DFT results

Q: What does Boltzmann equation in the hybrid HSE06 give for Ga2Sr3O6 [I4/mmm]?
A: The share of the lattice thermal conductivity that is tunnelling between modes at 300 K by the Boltzmann equation in HSE06 is 10.74 %, the ratio of the best direction's lattice thermal conductivity to the worst's at 300 K by the Boltzmann equation in HSE06 is 1.45, the lattice thermal conductivity in its worst direction at 300 K by the Boltzmann equation in HSE06 is 3.88 W/(m K), the mean width of the phonons, as a share of their frequency, at 300 K by the Boltzmann equation in HSE06 is 3.32 %, the mean lattice thermal conductivity at 300 K by the Boltzmann equation in HSE06 is 5.04 W/(m K) and the mean lattice thermal conductivity in HSE06 at 300 K in grains of 20 nm is 3.01 W/(m K).

Task: estimate the Boltzmann equation in the hybrid HSE06 result for fergusonite yttrium orthotantalate [C2/c].
Answer: share of the lattice thermal conductivity that is tunnelling between modes at 300 K by the Boltzmann equation in HSE06 7.00 %, ratio of the lattice thermal conductivity in HSE06 at 300 K in the best direction to that in the worst 1.54, lattice thermal conductivity in HSE06 at 300 K in the worst direction 4.19 W/(m K), mean width of the phonons, as a share of their frequency, in HSE06 at 300 K 2.2 % and mean lattice thermal conductivity at 300 K by the Boltzmann equation in HSE06 5.56 W/(m K)

Q: What does Boltzmann equation in the hybrid HSE06 give for MgBaSi [Pnma]?
A: The share of the lattice thermal conductivity that is tunnelling between modes at 300 K by the Boltzmann equation in HSE06 is 5.73 %, the ratio of the best direction's lattice thermal conductivity to the worst's at 300 K by the Boltzmann equation in HSE06 is 1.84, the lattice thermal conductivity in its worst direction at 300 K by the Boltzmann equation in HSE06 is 1.79 W/(m K), the mean width of the phonons, as a share of their frequency, at 300 K by the Boltzmann equation in HSE06 is 2.11 % and the mean lattice thermal conductivity in HSE06 at 300 K is 2.6 W/(m K).

Q: What does Boltzmann equation in the hybrid HSE06 give for CuMnO2 [C2/m]?
A: The share of the lattice thermal conductivity that is tunnelling between modes at 300 K by the Boltzmann equation in HSE06 is 0.53 % and the mean width of the phonons, as a share of their frequency, at 300 K by the Boltzmann equation in HSE06 is 1.67 %.

Task: estimate the Boltzmann equation in the hybrid HSE06 result for Zr3Y4O12 [P-1].
Answer: share of the lattice thermal conductivity that is tunnelling between modes at 300 K by the Boltzmann equation in HSE06 25.95 %, ratio of the lattice thermal conductivity in HSE06 at 300 K in the best direction to that in the worst 1.29, lattice thermal conductivity in HSE06 at 300 K in the worst direction 2.72 W/(m K), mean width of the phonons, as a share of their frequency, in HSE06 at 300 K 2.9 % and mean lattice thermal conductivity at 300 K by the Boltzmann equation in HSE06 3.07 W/(m K)

Q: What does Boltzmann equation in the hybrid HSE06 give for Cd2SnO4 [Pbam]?
A: The share of the lattice thermal conductivity that is tunnelling between modes at 300 K by the Boltzmann equation in HSE06 is 7.78 %, the ratio of the lattice thermal conductivity in HSE06 at 300 K in the best direction to that in the worst is 1.93, the lattice thermal conductivity in HSE06 at 300 K in the worst direction is 4.18 W/(m K), the mean width of the phonons, as a share of their frequency, in HSE06 at 300 K is 3.3 % and the mean lattice thermal conductivity at 300 K by the Boltzmann equation in HSE06 is 5.80 W/(m K).

Task: estimate the Boltzmann equation in the hybrid HSE06 result for SnRhCuS4 [Imma].
Answer: share of the lattice thermal conductivity that is tunnelling between modes at 300 K by the Boltzmann equation in HSE06 2.72 %, ratio of the best direction's lattice thermal conductivity to the worst's at 300 K by the Boltzmann equation in HSE06 1.11, lattice thermal conductivity in its worst direction at 300 K by the Boltzmann equation in HSE06 6.23 W/(m K), mean width of the phonons, as a share of their frequency, in HSE06 at 300 K 1.5 % and mean lattice thermal conductivity in HSE06 at 300 K 6.55 W/(m K)

Task: estimate the Boltzmann equation in the hybrid HSE06 result for monoclinic strontium monoaluminate.
Answer: share of the lattice thermal conductivity that is tunnelling between modes at 300 K by the Boltzmann equation in HSE06 22.56 %, ratio of the best direction's lattice thermal conductivity to the worst's at 300 K by the Boltzmann equation in HSE06 1.17, lattice thermal conductivity in its worst direction at 300 K by the Boltzmann equation in HSE06 2.36 W/(m K), mean width of the phonons, as a share of their frequency, at 300 K by the Boltzmann equation in HSE06 2.38 % and mean lattice thermal conductivity in HSE06 at 300 K 2.6 W/(m K)